First-principles data

| Formula | Space group | Functional | Remark | Result |
|---|---|---|---|---|
| Pt2Rh5 | I4/mmm | r2SCAN | - | elastic constant (C11) 492 GPa; elastic constant (C12) 145 GPa; elastic constant (C13) 208 GPa; elastic constant (C33) 414 GPa; elastic constant (C44) 131 GPa; elastic constant (C66) 103 GPa |
| AuFePd4 | Pmmm | r2SCAN | - | elastic constant (C44) 75.7 GPa; elastic constant (C55) 23.7 GPa; elastic constant (C66) 81.7 GPa |
| BaIn2Sn2 | I4/mmm | r2SCAN | elastically unstable | elastic constant (C11) 28.4 GPa; elastic constant (C12) 47.9 GPa; elastic constant (C13) 34.0 GPa; elastic constant (C33) 51.5 GPa; elastic constant (C44) -5.5 GPa; elastic constant (C66) 9.8 GPa |
| La2CF2 | P-3m1 | r2SCAN | - | elastic constant (C11) 169 GPa; elastic constant (C12) 76.5 GPa; elastic constant (C13) 64.9 GPa; elastic constant (C33) 159 GPa; elastic constant (C44) 51.5 GPa; elastic constant (C14) 4.7 GPa |
| Gd5Ru2 | C2/c | r2SCAN | - | elastic constant (C46) -2.0 GPa |
| chromium sulfur bromide | Pmmn | r2SCAN+rVV10 | - | elastic constant (C11) 123 GPa; elastic constant (C12) 20.2 GPa; elastic constant (C13) 13.9 GPa; elastic constant (C22) 151 GPa; elastic constant (C23) 14.3 GPa; elastic constant (C33) 23.9 GPa |
| CrF4Na2 | P2_1/c | r2SCAN+U | - | elastic constant (C44) 29.3 GPa; elastic constant (C55) 19.3 GPa; elastic constant (C66) 27.2 GPa; elastic constant (C15) 9.2 GPa; elastic constant (C25) 0.8 GPa; elastic constant (C35) 10.3 GPa |
| ordered Mg0.5Zn0.5Ag | I-4m2 | r2SCAN | - | elastic constant (C11) 97.6 GPa; elastic constant (C12) 90.6 GPa; elastic constant (C13) 67.7 GPa; elastic constant (C33) 126 GPa; elastic constant (C44) 52.4 GPa; elastic constant (C66) 65.0 GPa |
| C8H10O8P2U | P2_1/c | r2SCAN+rVV10 | - | elastic constant (C46) 1.9 GPa |
| C8H18MnN16O6 | P-1 | r2SCAN+rVV10 | - | elastic constant (C11) 57.4 GPa; elastic constant (C12) 6.8 GPa; elastic constant (C13) 38.5 GPa; elastic constant (C22) 24.0 GPa; elastic constant (C23) 13.0 GPa; elastic constant (C33) 97.5 GPa |
| SeTe2Zn3 | Cc | r2SCAN+rVV10 | - | elastic constant (C46) -9.2 GPa |
| CuAu4Zn3 | I4/mmm | r2SCAN | - | elastic constant (C11) 200 GPa; elastic constant (C12) 79.5 GPa; elastic constant (C13) 137 GPa; elastic constant (C33) 158 GPa; elastic constant (C44) 53.6 GPa; elastic constant (C66) 0.9 GPa |